1. N2 as a molecular interstitial in a low-density model of amorphous InGaZnO4 at 5.53 g/cm³, void-adjacent site where it sits as molecular N2 in charge state 0, neither N bonded to a metal, EF at the CBM, relative to N2 gas: DD-PBE0 (remark: a learned potential made the glass; not checked against measurements; without dispersion; one site in one model; includes a lasting rearrangement of the glass) formation energy (charge 0) 0.64 eV
2. interstitial H2 molecule in amorphous In-Ga-Zn oxide (In:Ga:Zn = 2:3:1), average over void-adjacent sites, EF = EC, referenced to gas-phase H2: HSE06 (relaxed in HSE06) (remark: a learned potential made the glass; not checked against measurements) formation energy (charge 0, where H2 stays whole) 0.27 eV
3. interstitial H near the interface of HfO2/SiO2 on Si(110), 2.3 Å into the amorphous HfO2 from interface 3, the second interface of SiO2 with HfO2, bonded to 1 O at charge +1, bonded to 3 Hf at charge -1, Fermi level at the VBM of Si, against H2 molecules: HISS (remark: one site in one model; its depth differs with its charge; not checked against measurements) formation energy (charge +1) -0.93 eV
4. a-InGaZnO (In:Ga:Zn = 5:1:3) with one O atom replaced by N, O site with d(O–Ga) = 1.92 Å, d(O–Zn) = 2.14 Å and d(O–In) = 2.26, 2.28 Å in the defect-free cell, εF at CBM, μ = ½E(N2) and ½E(O2): r2SCAN meta-GGA (remark: a learned potential made the glass; not checked against measurements, and a related check on crystals missed; a single hole may be bound too weakly; one site in one model) formation energy (charge 0) 4.68 eV
5. one Cl atom replacing one O atom in amorphous In-Zn oxide (In:Zn atomic ratio 2:1), EF = EC, relative to ½Cl2 and ½O2, O site bonded in the pristine host to In at 2.11, 2.14 and 2.16 Å and Zn at 2.39 Å: HSE06 hybrid DFT (remark: a learned potential made the glass; not checked against measurements; one site in one model; includes a lasting rearrangement of the glass) formation energy (charge -1) 2.61 eV
6. Ge vacancy near the pseudomorphic Si0.5Ge0.5/Si(001) interface, 0.7 Å into the Si0.5Ge0.5 from interface 1, at a site bonded to 1 Ge + 3 Si, Fermi level at the VBM of Si0.5Ge0.5, against Ge: HSE06 hybrid DFT (remark: one site in one model; a nearby site is lower; a lower state of another sort isn't counted; includes a wider rearrangement of the stack; not checked against measurements) formation energy (charge 0) 3.24 eV, formation energy (charge -1) 3.61 eV
7. CH3C(CH)C(CH2)CH3 on the Ru/Si-terminated CsCl-type RuSi(110) surface: rev-vdW-DF2 (remark: this method missed its lab check) formation energy (against CH4(g) and H2(g)) 4.93 eV
8. MoO(OH) adsorbed on Mo/Si-terminated tetragonal MoSi2(110): r²SCAN+rVV10//rev-vdW-DF2 (remark: the same calculation in rev-vdW-DF2 missed its lab check) formation energy (against Mo(s), H2O(g) and H2(g)) -1.34 eV
9. Ga on Al's site near the interface of amorphous Al2O3 on amorphous InGaZn4O7, 5.2 Å into the amorphous Al2O3 from interface 1, at a site bonded to 4 O, Fermi level at the VBM of amorphous InGaZn4O7, against α-Ga and fcc Al: r2SCAN meta-GGA (remark: one site in one model; not checked against measurements) formation energy (charge 0) 2.99 eV
10. AlH(CH3)2Cl adsorbed on Al/Co-terminated CoAl(110): r²SCAN+rVV10//rev-vdW-DF2 (remark: the same calculation in rev-vdW-DF2 missed its lab check; some starts fell apart, so it may be short-lived; the slab's lower magnetic state isn't used) formation energy (against Al(s), CH4(g), HCl(g) and H2(g)) -2.06 eV
11. peroxide state of self-trapped holes (charge +2) in amorphous In-Ga oxide with cation ratio In:Ga = 3:1, in a few-Å radius around an O site at the VB edge (original nearest neighbors Ga 1.90 Å, In 2.13 Å, In 2.18 Å), EF at the CB edge, perfect film as reference: HISS (remark: a learned potential made the glass; not checked against measurements, and a related check on crystals missed; one site in one model; includes a lasting rearrangement of the glass) formation energy (charge +2) 2.97 eV
12. SiFI2 adsorbed on Si-terminated IrSi(011) (axes b < a < c): r²SCAN+rVV10//rev-vdW-DF2 (remark: the same calculation in rev-vdW-DF2 missed its lab check; some starts fell apart, so it may be short-lived) formation energy (against HF(g), SiH4(g), HI(g) and H2(g)) -4.81 eV